Simulation summary

PBE+D3(BJ) predicts that ScCl3 in No. 148 (+3% biaxial strain in the (0001) plane) has an ε_⊥ (normal to the (0001) plane) of -0.904 %.
GGA-PBEsol predicts that Si2GeSn in No. 160 (-2.4% biaxial strain in the (0001) plane) has an ε_⊥ (normal to the (0001) plane) of 1.303 %.
rev-vdW-DF2 predicts that ScGe2SbTe5 in P3m1 (+1.5% biaxial strain in the (0001) plane) has an ε_⊥ (normal to the (0001) plane) of -1.187 %.
GGA-PBE predicts that Cs6OCl4 in No. 167 (+2% biaxial strain in the (0001) plane) has an ε_⊥ (normal to the (0001) plane) of -1.042 %.
GGA-PBEsol predicts that Li3Ni3AgO8 in R-3m (+2% biaxial strain in the (0001) plane) has an ε_⊥ (normal to the (0001) plane) of -1.560 %.
GGA-PBE predicts that NiAgAl3 in P3m1 (+1.2% biaxial strain in the (0001) plane) has an ε_⊥ (normal to the (0001) plane) of -0.515 %.
PBE+D3(BJ) gives W2Mo2Se7Te in No. 156 (-1.5% biaxial strain in the (0001) plane) an ε_⊥ (normal to the (0001) plane) of 0.620 %.
GGA-PBEsol gives RhCo3Pt in No. 160 (+1.6% biaxial strain in the (0001) plane) an ε_⊥ (normal to the (0001) plane) of -0.970 %.
GGA-PBE predicts that TiMo3N4 in No. 187 (+1.5% biaxial strain in the (0001) plane) has an ε_⊥ (normal to the (0001) plane) of -0.798 %.
GGA-PBEsol predicts that rhombohedral LaAlO3 in No. 167 (+1% biaxial strain in the (0001) plane) has an ε_⊥ (normal to the (0001) plane) of -0.474 %.
GGA-PBEsol predicts that RuCoSi2Sb2 in No. 160 (+1% biaxial strain in the (0001) plane) has an ε_⊥ (normal to the (0001) plane) of -1.440 %.
rev-vdW-DF2 gives GeBiSb3Te7 in P3m1 (-3.6% biaxial strain in the (0001) plane) an ε_⊥ (normal to the (0001) plane) of 4.141 %.
rev-vdW-DF2 predicts that Sn6S in No. 163 (-1% biaxial strain in the (0001) plane) has an ε_⊥ (normal to the (0001) plane) of 0.791 %.
GGA-PBEsol gives MgZnO2 in R-3m (-3% biaxial strain in the (0001) plane) an ε_⊥ (normal to the (0001) plane) of 1.890 %.
rVV10 gives TaWO4 in No. 187 (-0.75% biaxial strain in the (0001) plane) an ε_⊥ (normal to the (0001) plane) of 0.398 %.
GGA-PBEsol gives InGa2N3 in No. 156 (+1% biaxial strain in the (0001) plane) an ε_⊥ (normal to the (0001) plane) of -0.553 %.
GGA-PBE gives MgZn4CdO6 in No. 156 (+1.6% biaxial strain in the (0001) plane) an ε_⊥ (normal to the (0001) plane) of -1.518 %.
PBE+D3(BJ) predicts that WMoO4 in No. 187 (-3% biaxial strain in the (0001) plane) has an ε_⊥ (normal to the (0001) plane) of 1.023 %.
PBE+D3(BJ) predicts that Mo2SSe2Te in No. 156 (+0.8% biaxial strain in the (0001) plane) has an ε_⊥ (normal to the (0001) plane) of -0.316 %.
GGA-PBE gives TaNbC2 in No. 187 (+0.75% biaxial strain in the (0001) plane) an ε_⊥ (normal to the (0001) plane) of -0.282 %.
r²SCAN predicts that HfWCSi in R3m (-1.6% biaxial strain in the (0001) plane) has an ε_⊥ (normal to the (0001) plane) of 1.907 %.
rev-vdW-DF2 predicts that WSeTe in No. 156 (-2.4% biaxial strain in the (0001) plane) has an ε_⊥ (normal to the (0001) plane) of 1.173 %.
rev-vdW-DF2 predicts that Mo2SeTe3 in P3m1 (-0.5% biaxial strain in the (0001) plane) has an ε_⊥ (normal to the (0001) plane) of 0.280 %.
r²SCAN predicts that Ti3Al3C5 in P63/mmc (-1% biaxial strain in the (0001) plane) has an ε_⊥ (normal to the (0001) plane) of 0.492 %.
GGA-PBEsol gives HfZr2N3 in P-3m1 (-2% biaxial strain in the (0001) plane) an ε_⊥ (normal to the (0001) plane) of 1.702 %.
r²SCAN gives AuCuSn2 in No. 146 (+2% biaxial strain in the (0001) plane) an ε_⊥ (normal to the (0001) plane) of -1.163 %.
GGA-PBE gives CuFeSe2 in No. 156 (+1.5% biaxial strain in the (0001) plane) an ε_⊥ (normal to the (0001) plane) of -1.168 %.
rev-vdW-DF2 gives WMo3Se8 in P-6m2 (+1% biaxial strain in the (0001) plane) an ε_⊥ (normal to the (0001) plane) of -0.456 %.
GGA-PBEsol gives CaAgGaSb2 in No. 156 (+1% biaxial strain in the (0001) plane) an ε_⊥ (normal to the (0001) plane) of -0.935 %.
rev-vdW-DF2 gives Pb4SnSe4Te in R3m (-0.75% biaxial strain in the (0001) plane) an ε_⊥ (normal to the (0001) plane) of 0.792 %.
GGA-PBE predicts that CrMoN2 in P-3m1 (-1.5% biaxial strain in the (0001) plane) (remark: doubtful) has an ε_⊥ (normal to the (0001) plane) of 0.813 %.
GGA-PBE predicts that Ta4Nb3C7 in No. 166 (-1% biaxial strain in the (0001) plane) has an ε_⊥ (normal to the (0001) plane) of 0.707 %.